Simulation summary

K$_2$HgCl$_4$ in C2/m, monoclinic was studied in SOGGA, where its direction-averaged optical dielectric constant equals 3.107 and its isotropically averaged refractive index n(λ → ∞) equals 1.763. CsRb$_2$NbSe$_3$Te in Cm, monoclinic was studied in DFT-r2SCAN, where its direction-averaged optical dielectric constant equals 3.962 and its isotropically averaged refractive index n(λ → ∞) equals 1.990. Within DFT-PBEsol, BaS3 in Aea2 (+1.2% uniaxial strain along [010]) (remark: doubtful) is found to have a direction-averaged optical dielectric constant of 5.399 and an isotropically averaged refractive index n(λ → ∞) of 2.324. Within DFT-PBEsol, NaAlPb$_2$O$_6$ in R3, rhombohedral (remark: doubtful) is found to have a direction-averaged optical dielectric constant of 6.282 and an isotropically averaged refractive index n(λ → ∞) of 2.506. Within DFT-PBEsol, KBrF2 in C2/m is found to have a direction-averaged optical dielectric constant of 2.217 and an isotropically averaged refractive index n(λ → ∞) of 1.489. YAuSO in Cm, monoclinic was studied in DFT-PBEsol, where its direction-averaged optical dielectric constant equals 6.462 and its isotropically averaged refractive index n(λ → ∞) equals 2.542. CaZnSiTe$_4$ in I-4, tetragonal was studied in BLYP+U, where its direction-averaged optical dielectric constant equals 6.850 and its isotropically averaged refractive index n(λ → ∞) equals 2.617. Within DFT-r2SCAN, Sr2ScSbO6 in C2/m is found to have a direction-averaged optical dielectric constant of 3.896 and an isotropically averaged refractive index n(λ → ∞) of 1.974. PbGe$_2$Te$_3$ in Cm, monoclinic (ε$_{biax}$ = +2% in the (001) plane) was studied in DFT-r2SCAN (remark: doubtful), where its direction-averaged optical dielectric constant equals 20.59 and its isotropically averaged refractive index n(λ → ∞) equals 4.538. Within DFT-PBEsol, LuFCl$_2$ in C2/c, monoclinic is found to have a direction-averaged optical dielectric constant of 3.663 and an isotropically averaged refractive index n(λ → ∞) of 1.914. Within DFT-r2SCAN, SbAsN$_6$ in R3, rhombohedral (+1.5% axial strain along [11-20] at fixed cross-section) (remark: doubtful) is found to have a direction-averaged optical dielectric constant of 9.114 and an isotropically averaged refractive index n(λ → ∞) of 3.019. Ca$_3$AlGa$_2$Si$_2$NbO$_{14}$ in C2, monoclinic (uniaxial strain ε = +0.5% along [100]) was studied in r2SCAN+D3(BJ)-ATM, where its direction-averaged optical dielectric constant equals 3.286 and its isotropically averaged refractive index n(λ → ∞) equals 1.813.